{"compound": "NaMgBO3", "space_group": "C2/c", "system": "neutral O vacancy (5-fold site), 36-atom cell, from the pure elements", "method": "SCAN", "remark": "doubtful: it includes the strain energy of another functional's geometry", "formation energy E_f [eV]": 6.88}
{"compound": "BiSbSeTe2", "space_group": "Cm", "system": "neutral Bi interstitial, 30-atom cell, from the pure elements", "method": "PBE+D3(BJ)", "formation energy E_f [eV]": 1.93}
{"compound": "GaAs", "space_group": "Cmc21", "system": "neutral H interstitial, under +1% of biaxial strain in the (10-10) plane, 32-atom cell, As-rich", "method": "PBEsol+D3", "remark": "doubtful: it includes the strain energy of another functional's geometry", "formation energy E_f [eV]": 1.61}
{"compound": "WMo3S8", "space_group": "No. 25", "system": "neutral W_i center, 24-atom host supercell, chemical potentials taken from the elemental phases", "method": "LDA", "remark": "doubtful: it includes the strain energy of another functional's geometry", "formation energy E_f [eV]": 2.81}
{"compound": "willemite-II Si3N4", "space_group": "No. 220", "system": "neutral Va_Si center, nitrogen-rich, 28 atoms/cell", "method": "MACE-MPA-0+D3(BJ) (machine-learned potential)", "formation energy E_f [eV]": 8.60}
{"compound": "orthorhombic perovskite BaTiO3", "system": "neutral Va_Ti center, biaxially strained by +2.4% in the (001) plane, supercell of 30 atoms, pure-element chemical potentials", "method": "r2SCAN", "remark": "doubtful: it includes the strain energy of another functional's geometry", "formation energy E_f [eV]": 15.61}
{"compound": "Ir", "system": "neutral C_i center, 27-atom host supercell, chemical potentials taken from the elemental phases", "method": "PBEsol", "remark": "doubtful: it includes the strain energy of another functional's geometry", "formation energy E_f [eV]": 2.07}
{"compound": "In4PAsSb2", "space_group": "No. 160", "system": "neutral Va_P center, 32-atom host supercell, chemical potentials taken from the elemental phases", "method": "PET-OMat-S (machine-learned potential)", "formation energy E_f [eV]": 1.69}
{"compound": "MgZnO2", "space_group": "No. 156", "system": "neutral Va_Zn center (site 3 of 3), 48-atom host supercell, chemical potentials taken from the elemental phases", "method": "SevenNet-0+D3(BJ) (machine-learned potential)", "formation energy E_f [eV]": 3.85}
{"compound": "SnSi3", "space_group": "P-4m2", "system": "neutral Si interstitial, 32-atom cell, Sn-rich", "method": "PBEsol", "formation energy E_f [eV]": 2.63}
{"compound": "Be2Zn3S4Se", "space_group": "No. 160", "system": "neutral Va_S center (site 4 of 4), 40-atom host supercell, chemical potentials taken from the elemental phases", "method": "r2SCAN", "formation energy E_f [eV]": 4.03}
{"compound": "Hf2ZrS4Se2", "space_group": "No. 12", "system": "neutral Hf_i center, 27-atom host supercell, chemical potentials taken from the elemental phases", "method": "r2SCAN+D3(BJ)", "formation energy E_f [eV]": -1.33}